Crystal  Symmetry  Case  Functional  Remark  Result
hexagonal diamond Si  P63/mmc  Ga substituting for Si, 2.78% Ga  PBEsol  doubtful  avg. dopant–NN distance (4 neighbors) 2.398 angstrom
orthorhombic Zn3CdTe2Se2  Cmm2  Ga substituting for Cd, site fraction 1/4  r²SCAN  doubtful: two programs disagree under PBEsol  avg. dopant–NN distance (4 neighbors) 2.655 angstrom
Sn3Ge4Si3  Cm  P substituting for Si (site 2 of 3), 1 in 9  r²SCAN  -  avg. dopant–NN distance (4 neighbors) 2.560 angstrom
cubic TiO  Pm-3m  F substituting for O, site fraction 1/12  PBE  -  avg. dopant–NN distance (4 neighbors) 2.232 angstrom; ΔV/V (per-atom volumes) 1.726 %